Compound & Symmetry & Theory & Remark & ε$_{s}$ (at 0 K) \\
\hline
Hf$_{4}$Ba$_{5}$O$_{13}$ & I4/mmm, #139 & DFT-PBEsol & its symmetry isn't settled & 38 \\